HSE06 run on amorphous Hf₃₃.₃₃O₆₆.₆₇, Si substitutional on O (remark: this method failed its lab check; a learned potential made the glass) finished: SD of the (+2/+1) level above E_V over sites = 0.27 eV, SD of the (+1/0) level above E_V over sites = 0.24 eV, SD of the (0/-1) level above E_V over sites = 0.12 eV, SD of the (-1/-2) level above E_V over sites = 0.56 eV, SD of the (+2/0) level above E_V over sites = 0.20 eV, SD of the (0/-2) level above E_V over sites = 0.29 eV